First-principles data

r²SCAN run on Ta3Ir2NiZnAl2 in Amm2 finished: electron mean free path at 300 K = 4.470 nm
r²SCAN run on PdRuYLa in F-43m, No. 216 finished: electron mean free path at 300 K = 8.996 nm
r²SCAN run on SnCoSi in F-43m, No. 216 finished: electron mean free path at 300 K = 8.086 nm
r²SCAN run on InCuAgHf in F-43m, No. 216 finished: electron mean free path at 300 K = 8.377 nm